## Sc3HfCu2 (P4/mmm)
PET-OMat-S (machine-learned potential) results
remark: without LO-TO splitting
highest phonon wavenumber at q = 0 (without LO–TO splitting): 209 cm-1

## ordered In0.25Ga0.75As0.25Sb0.75 (R3m)
PET-OMat-S (machine-learned potential) results
remark: without LO-TO splitting
highest phonon wavenumber at q = 0 (without LO–TO splitting): 235 cm-1

## Ti6C3O2 (C2/m)
MACE-MPA-0 (machine-learned potential) results
remark: without LO-TO splitting
highest phonon wavenumber at q = 0 (without LO–TO splitting): 621 cm-1

## ordered Hf2In0.5Ga0.5N (P-6m2)
DFT (PBEsol) results
remark: without LO-TO splitting
highest phonon wavenumber at q = 0 (without LO–TO splitting): 545 cm-1

## ordered ZrS1.75Se0.25 (Cm)
DFT-LDA results
remark: without LO-TO splitting
highest phonon wavenumber at q = 0 (without LO–TO splitting): 332 cm-1

## BaSn2Te3 (barium tin telluride) (Pmc21)
DFT (PBEsol) results
remark: without LO-TO splitting
highest phonon wavenumber at q = 0 (without LO–TO splitting): 146 cm-1

## Zr6C3N2 (C2/m)
DFT (PBEsol) results
remark: without LO-TO splitting
highest phonon wavenumber at q = 0 (without LO–TO splitting): 644 cm-1

## RhCoPt2 (R-3m)
DFT (PBEsol) results
remark: without LO-TO splitting
highest phonon wavenumber at q = 0 (without LO–TO splitting): 259 cm-1